Pd4Au3Sn(100) (space group I4/mmm, #139) (d_slab = 10.4 Å) was studied in HSE06 (remark: doubtful: it includes the strain energy of another functional's geometry), where its γ_surf equals 1.11 J/m2.
The (100) surface of ScMnSi (space group P4/nmm) (5.6 Å film) was studied in HSE06 (remark: doubtful: it includes the strain energy of another functional's geometry), where its γ_surf equals 1.78 J/m2.
The (101) surface of Ru2ZnAl3 (space group P4/mmm) (5.8 Å film) was studied in HISS+SOC (remark: doubtful: it includes the strain energy of another functional's geometry), where its γ_surf equals 2.63 J/m2.
Within r2SCAN+SOC, W5As4(110) (space group I4/m, #87) (d_slab = 13.6 Å) (remark: doubtful: it includes the strain energy of another functional's geometry) is found to have a γ_surf of 1.05 J/m2.
Within PBEsol, the (110) surface of Ag2Cu7 (space group Immm) (6.3 Å film) is found to have a γ_surf of 1.42 J/m2.
Within HISS, Ca2SnTe3(100) (space group Immm, #71) (d_slab = 8.9 Å) (remark: doubtful: it includes the strain energy of another functional's geometry) is found to have a γ_surf of 0.46 J/m2.
SrIr2Si2(100) (space group P4/nmm, #129) (d_slab = 4.1 Å) was studied in SCAN+rVV10 (remark: doubtful: it includes the strain energy of another functional's geometry), where its γ_surf equals 1.61 J/m2.
The (110) surface of Y5RuIr4 (space group P4/mmm) (4.8 Å film) was studied in HSE12s (remark: doubtful: it includes the strain energy of another functional's geometry), where its γ_surf equals 1.43 J/m2.
Ba5Sr4Mg(101) (space group P4/mmm, #123) (d_slab = 12.9 Å) was studied in PBEsol, where its γ_surf equals 0.45 J/m2.
ordered CoSn0.5Ge0.5(010) (space group P21/c, #14) (d_slab = 9.4 Å) was studied in HSE06 (remark: doubtful: it includes the strain energy of another functional's geometry), where its γ_surf equals 1.60 J/m2.
Co2NiAl5(100) (space group I4mm, #107) (d_slab = 7.9 Å) was studied in HSE06 (remark: doubtful: it includes the strain energy of another functional's geometry), where its γ_surf equals 1.51 J/m2.
Within PBEsol, CrRh2(001) (space group Cmcm, #63) (d_slab = 10.5 Å) is found to have a γ_surf of 2.69 J/m2.
4H-Ag(10-11) (space group P63/mmc, #194) (d_slab = 9.0 Å) was studied in CHGNet 0.3.0 (machine-learned potential), where its γ_surf equals 0.54 J/m2. Experiment gives Ag (Fm-3m) a mean surface energy of 1.14 J/m².
Within rev-vdW-DF2, Ta4Ga2N(010) (space group Pbam, #55) (d_slab = 14.7 Å) (remark: doubtful: it includes the strain energy of another functional's geometry) is found to have a γ_surf of 2.93 J/m2.
SrNiF4(010) (space group Cmc21, #36) (d_slab = 7.2 Å) was studied in r2SCAN+rVV10 (remark: not the ground state; doubtful: it includes the strain energy of another functional's geometry), where its γ_surf equals 0.53 J/m2.
Within HSE12, Mn5ZnGa2(100) (space group I4/mmm, #139) (d_slab = 3.8 Å) (remark: doubtful: it includes the strain energy of another functional's geometry) is found to have a γ_surf of 1.25 J/m2.
NiAu5(100) (space group C2/m, #12) (d_slab = 17.5 Å) was studied in HSEsol (remark: doubtful: it includes the strain energy of another functional's geometry), where its γ_surf equals 1.26 J/m2.
Pd4Au3(001) (space group Immm, #71) (d_slab = 9.9 Å) was studied in HSE06 (remark: doubtful: it includes the strain energy of another functional's geometry), where its γ_surf equals 1.40 J/m2.
The (10-11) surface of Ba2Ag6In (space group P-3m1) (8.2 Å film) was studied in mBEEF (remark: doubtful: it includes the strain energy of another functional's geometry), where its γ_surf equals 0.60 J/m2.
Ta3TiC3Si(010) (space group Cm, #8) (d_slab = 4.6 Å) was studied in HSE06 (remark: doubtful: it includes the strain energy of another functional's geometry), where its γ_surf equals 3.29 J/m2.
The (010) surface of Cs2Cd2SnTe4 (space group C2/m) (4.6 Å film) was studied in r2SCAN+SOC (remark: doubtful: it includes the strain energy of another functional's geometry), where its γ_surf equals 0.23 J/m2.
Within TM, the (110) surface of MgS2 (space group Pa-3) (8.6 Å film) (remark: doubtful: it includes the strain energy of another functional's geometry) is found to have a γ_surf of 0.94 J/m2.
Within PBEsol, Pb2SnS3(001) (space group Pmmn, #59) (d_slab = 11.8 Å) is found to have a γ_surf of 0.18 J/m2.
Ti3In(001) (space group Pmmn, #59) (d_slab = 10.5 Å) was studied in HSE06 (remark: doubtful: it includes the strain energy of another functional's geometry), where its γ_surf equals 1.75 J/m2.
Within HSE06, SrAu2Cu(10-10) (space group R-3m, #166) (d_slab = 6.4 Å) (remark: doubtful: it includes the strain energy of another functional's geometry) is found to have a γ_surf of 0.88 J/m2.
Within r2SCAN, V2Ti2O7(010) (space group C2/m, #12) (d_slab = 12.8 Å) is found to have a γ_surf of 1.20 J/m2.
Sr4BiTe2Br(100) (space group I4/mmm, #139) (d_slab = 13.2 Å) was studied in MACE-MPA-0+D3(BJ) (machine-learned potential), where its γ_surf equals 0.47 J/m2.
Within HSE06, CuIn(100) (space group I4/m, #87) (d_slab = 4.7 Å) (remark: doubtful: it includes the strain energy of another functional's geometry) is found to have a γ_surf of 0.77 J/m2.
Within HISS+SOC, Ta2MoGe2Si4(001) (space group C2, #5) (d_slab = 19.8 Å) (remark: doubtful: it includes the strain energy of another functional's geometry) is found to have a γ_surf of 2.21 J/m2.
Within r2SCAN, ZrAg2(100) (space group I4/mmm, #139) (d_slab = 8.8 Å) is found to have a γ_surf of 1.68 J/m2.
Within optB86b-vdW, hcp Ca(0001) (d_slab = 16.0 Å) (remark: doubtful: it includes the strain energy of another functional's geometry) is found to have a γ_surf of 0.54 J/m2.
Within PBEsol, CoPtCuAl5(110) (space group P4mm, #99) (d_slab = 10.0 Å) is found to have a γ_surf of 1.49 J/m2.